DFT results

Crystal & Case & Method & Electronic DOS in a window of about ±0.2 eV centered on the Fermi energy [states/eV per atom] \\
\hline
Ta₅Mo₄Co & slab model of the (110) surface, thickness of about 9 Å, with substitution of the outermost Co by Ni & BEEF-vdW & 0.812 \\